Calculated properties

formula & symmetry & case & theory & remark & result \\
\hline
bare Ta(110) & - & reaction F* + BF2* → BF3 (ligand's removal by a reducing agent's fragment; following BF3 → BF2* + F*; the grafted B is bonded to three Ta of the surface), 1.23 nm² cell & RPBE//r²SCAN+rVV10 & not checked against measurements; a higher saddle may lie on the way & energetic span of the reaction path, desorption included (largest rise from any state to a later one) 0.63 eV \\
amorphous In-Ga oxide (In:Ga = 1:1) & - & O atom (bonded to 2 In and 1 Ga at 1.84 to 2.24 Å), defect-free, quenched sample 8 & r²SCAN & such values missed their lab check; a learned potential made the glass; the sign means little, as η is near 1 & ¹⁷O quadrupole coupling C_Q (eQV_zz/h) 4.63 MHz; η$_Q$ 0.91 \\
beta-Ga2O3 & C2/m & Tc on Ga's site, charge +3, spin 1/2, on the Ga site with 4 O at a mean 1.84 Å, about Cs symmetry, nucleus: O with 1 Tc at 1.76 Å and 2 Ga at 1.97 to 2.23 Å, 1.76 Å from the atom with the most spin, mean of 2 alike & r²SCAN on HSE06 geometries & - & nuclear quadrupole coupling constant of ¹⁷O -3.40 MHz; N↑ − N↓ in the atom's Voronoi cell 0.071 electrons \\
Sn substituting for Au at the Σ7 (321)[-111] symmetric tilt grain boundary in fcc Au & - & one Sn atom per 0.32 nm² of boundary, pulled along its normal at 0 K with the lateral lattice held, 44-site bicrystal 5.1 Å across at its narrowest with boundaries 12 Å apart, strain counted from the clean bicrystal's length, tension positive & PBEsol & - & normal stress at 0% strain -1.6 GPa; normal stress at 3% strain 3.7 GPa; normal stress at 6% strain 7.1 GPa; normal stress at 9% strain 9.1 GPa; normal stress at 10.5% strain 9.8 GPa \\
tantalum nitride & No. 189 & substitutional nickel on the nitrogen site (Ni$_\text{N}$), chemical potentials bounded by the elemental phases or spontaneous vacancy formation, competing compounds not considered & PBEsol on r²SCAN geometries & not checked against measurements; may not be converged with the cell's size & dissolution energy of Ni from bulk Ni (Ta-rich) 3.64 eV; dissolution energy of Ni from bulk Ni (N-rich) 6.33 eV \\
wurtzite ZnO & P63mc & Cu on Zn's site next to Na on Zn's site, charge 0, spin 1, about Cs symmetry, nucleus: Zn with 4 O at 1.96 to 1.97 Å, 3.25 Å from the atom with the most spin, mean of 2 alike & DD-PBE0 on HSE06 geometries & - & quadrupole coupling constant of ⁶⁷Zn 6.86 MHz; N↑ − N↓ in the atom's Voronoi cell 0.005 electrons \\
diamond cubic silicon & - & complex formed by interstitial fluorine and platinum at a substitutional site (F$_\text{i}$–Pt$_\text{Si}$), lowest-energy configuration for each charge state & HSE06 & - & Fermi level above E$_V$ at which the stable charge state changes between 0 and -1, for a hydrostatic volume change of +1.5% 0.783 eV; defect level (0/-1) above E$_v$ with +2% biaxial strain in the (001) plane, in the energetically preferred orientation 0.599 eV; (0/-1) charge transition level above the VBM at +1% strain under uniaxial stress along [110], most favorable defect orientation 0.716 eV \\
amorphous oxide of In and Ga in the atomic ratio 1:5 & - & Ga atom (with a share of the trapped electrons; neighbours O at 1.89, 1.92 and 2.09 Å; nearest metal In at 2.66 Å; 2.71 Å from the defect) at interstitial H (charge -1; as a hydroxyl; nearest metals Ga at 2.5 Å, In at 2.7 Å, Ga at 2.7 Å, Ga at 2.9 Å and Ga at 2.9 Å) & LAK on r²SCAN geometries & such values missed their lab check; a learned potential made the glass; metals trap two of the electrons, and in HSE06 such forms are almost never as stable as charge +1 & nuclear quadrupole coupling constant C_Q of ⁷¹Ga 20.7 MHz; η$_Q$ 0.29 \\
platinum dialuminide & No. 225 & Cl trapped at a vacancy of Pt & r²SCAN+rVV10 on rescaled r²SCAN geometries & not checked against measurements; the lowest interstitial has a host atom off its site, which may take a high barrier to reach; in the undisturbed crystal it would dissolve less, bind to vacancies much more strongly and perhaps move faster & log10 of the vacancy concentration per host atom required to trap 50% of the Cl at 100 °C -29.0; log10 of the vacancy concentration per host atom required to trap 50% of the Cl at 400 °C -16.1; log10 of the vacancy concentration per host atom required to trap 50% of the Cl at 800 °C -10.2 \\
zinc-blende GaSb & F-43m & interstitial Ag & HSE06 & a lower state may be missing; this method missed its lab check & most positive stable charge 1 e; lowest charge state that is stable 0.00 e \\
gaseous MnCp(CO)2(OH2) & - & name: aquadicarbonyl(cyclopentadienyl)manganese & binary-encounter-Bethe (BEB) theory on G0W0 levels//ωB97X-D3(BJ) & not checked against measurements & electron-impact ionisation rate coefficient for Maxwellian electrons at kT = 2 eV 1.3e-15 m³/s; electron-impact ionisation rate coefficient for Maxwellian electrons at kT = 3 eV 7.3e-15 m³/s; electron-impact ionisation rate coefficient for Maxwellian electrons at kT = 5 eV 3.7e-14 m³/s; electron-impact ionisation rate coefficient for Maxwellian electrons at kT = 10 eV 1.8e-13 m³/s \\
wurtzite aluminum nitride & No. 186 & complex formed by substitutional silicon on the aluminum site and substitutional carbon on the nitrogen site (Si$_\text{Al}$–C$_\text{N}$), charge +1, spin 1/2, about Cs symmetry, nucleus: C with 1 Si at 1.82 Å and 3 Al at 1.99 to 2.11 Å, part of the defect and with the most spin & HSE06 & - & ¹³C hyperfine tensor eigenvalue with the smallest absolute value -28.4 MHz; ¹³C hyperfine tensor eigenvalue with the second-largest absolute value -29.1 MHz; principal ¹³C hyperfine coupling constant of largest magnitude 136 MHz; core polarisation term of the ¹³C isotropic HFCC -61.3 MHz \\
ferroelectric orthorhombic hafnium oxide & - & complex formed by interstitial hydrogen and substitutional carbon on the oxygen site (H$_\text{i}$–C$_\text{O}$), charge +3, at a 3-fold site of O, C1 symmetry, local vibrational mode: the highest of 5, mainly a stretch of C-H & PBEsol at r²SCAN's lattice & - & harm. freq. 2875 1/cm \\
O-modified TiN(100) (N → 2 O, 11.2 per nm²), initially bare & - & recoil ejection of TiO from the surface, whole-group outward normal kick of TiO (shared ligands counted), surface bonds 4 Ti-O + 2 O-Ti, Ti depth 0.44 Å below the highest atom, 0.71 nm² cell at 0 K & r²SCAN+rVV10 on r²SCAN geometries & not checked against measurements & E$_{removal}$ (neutral TiO to infinite separation, unrelaxed) 11.60 eV \\
reaction chd* → cyclo[CH2CHCHCHCHCH]* + H* on Rh(111) precovered with 1.9 acac per nm² & - & 1.57 nm² cell, acac: acetylacetonate, chd: 1,3-cyclohexadiene & harmonic transition-state theory on r²SCAN+rVV10//rev-vdW-DF2 & the same calculation in rev-vdW-DF2 missed its lab check on clean surfaces' barriers; the slab's lower magnetic state isn't used; may be too fast, as any rise to the separated fragments isn't counted & log10(k$_1$/s⁻¹), forward step, T = 200 °C 12.4; log10(k$_1$/s⁻¹), forward step, T = 300 °C 12.6; log10(k$_1$/s⁻¹), forward step, T = 400 °C 12.7 \\
Al$_4$Sb$_3$As & No. 215 & interstitial ruthenium (Ru$_\text{i}$), chemically ordered alloy & G₀W₀@r²SCAN + r²SCAN+rVV10 relaxation energies & a lower state may be missing; spin-orbit coupling matters here, and is left out; less sure for a partly filled d or f shell; not converged with the cell's size; not checked against measurements & (2+/+) level relative to the valence band maximum 0.56 eV \\
gaseous InBr3(thf) & - & name: tribromo(tetrahydrofuran)indium & binary-encounter-Bethe (BEB) theory on G0W0 levels//ωB97X-D3(BJ) & this method missed its lab check & peak total electron-impact ionisation cross-section 28.7 Å² \\
homogeneous gas reaction in which ZrHCl$_3$ and AlH$_3$ swap ligands to yield ZrH$_2$Cl$_2$ and AlH$_2$Cl & - & - & r²SCAN-D4//ωB97X-D3(BJ) & not checked against measurements & Δ$_r$H(298 K) 51.6 kJ mol⁻¹ \\
antiferroelectric orthorhombic (Pbca) ZrO$_2$ doped with carbon at 1.56% of the anion sites and compensated by vacancies at 1.56% of the oxygen sites & - & variable-cell relaxation to zero stress, Zr$_{32}$CO$_{62}$ supercell & PBEsol & not checked against measurements & smallest pseudocubic lattice constant 5.029 angstrom; intermediate edge length of the pseudocubic cell 5.094 angstrom; pseudocubic long-axis length 5.249 angstrom \\
tantalum carbide & No. 225 & randomly placed F atoms on C sites, 12.0 defects per 100 lattice sites, i.e. 24% of the C sublattice, static lattice, directionally averaged & PBEsol + Kubo-Greenwood & the lattice partly rebuilt itself on relaxing & residual electrical resistivity 150 μΩ cm; concentration-normalised residual resistivity of the defects 12 μΩ cm per % of sites \\
amorphous oxide of In and Ga in the atomic ratio 2:1 & - & In atom (bonded to 5 O; 3.49 Å from the defect) at an O vacancy holding one H (charge -1; as H on metal; the missing O was bonded to 2 In and 1 Ga; nearest metals Ga at 1.6 Å, In at 1.9 Å, In at 2.4 Å, In at 3.1 Å and Ga at 3.1 Å) & r²SCAN & such values missed their lab check, which had only other elements; a learned potential made the glass; metals trap two of the electrons, and in HSE06 such forms are almost never as stable as charge +1 & C_Q(¹¹⁵In) 222 MHz; η$_Q$ 0.58 \\
clean Si(111)-(2×2) with adatoms & - & neutral Te atom on Si's site, surface supercell of 1.54 nm² & RPBE//r²SCAN+rVV10 & r2SCAN+rVV10 missed its lab check; includes a rearrangement of the surface & E$_{seg}$ (layer 6 → adatom site), negative if favorable -2.93 eV; layer-6-to-top-layer segregation energy at an adatom-bearing site, negative if favourable -1.96 eV; layer-6-to-top-layer threefold-site segregation energy, negative if favourable -2.34 eV; E$_{seg}$ (layer 6 → layer 2), negative if favorable -1.02 eV; ΔE$_{seg}$(L6→L3), negative for favourable segregation -0.69 eV \\
a-As$_2$Se$_3$ & - & one triplet O2 molecule & transition-state theory on rev-vdW-DF2 on r²SCAN+rVV10 geometries & not checked against measurements; a learned potential made the glass; the search can miss sites where the gas takes an electron or reacts; uncertain by an order of magnitude or more; a real film may be far more permeable; in some cells a lower path may be missing, or the top is approximate, as no saddle converged, or what the saddle joins is unconfirmed, or the barrier is only a lower bound for its path, or one of the path's saddles is unconfirmed, so the barrier may be too low & dilute-gas permeability at 25 °C (log10 of the value in mol/(m s Pa), median of 5 cells) -24.1; dilute-gas permeability at 200 °C (log10 of the value in mol/(m s Pa), median of 5 cells) -20.7; dilute-gas permeability at 400 °C (log10 of the value in mol/(m s Pa), median of 5 cells) -18.9 \\
Si–O bond cleavage in Si(OSiH$_3$)$_3$-OSiH$_3$ (SiO$_2$ cluster model) by HF with HCl in aqueous solution & - & 3 additional explicit water molecules, 1 M preassociated etchant, associative pathway & ωB97M-V/SMD//B3LYP-D4 & this method missed its lab check & relative electronic energy of the pre-reactive complex (separated reactants set to zero) -40.3 kJ mol⁻¹; TS1 electronic energy relative to infinitely separated reactants (Si-F bond forming, 2 H transfers) -11.6 kJ mol⁻¹; ΔE$_{el}$ (separated reactants → INT1 adduct) -31.0 kJ mol⁻¹; electronic energy change from the isolated reactants to transition state 2 (hydrogen transfer) -29.4 kJ mol⁻¹; electronic energy of the addition intermediate Int2 relative to the separated-reactant asymptote -35.4 kJ mol⁻¹; third-step (Si–O bond scission) transition-state electronic energy relative to the reactants at infinite separation -35.0 kJ mol⁻¹ \\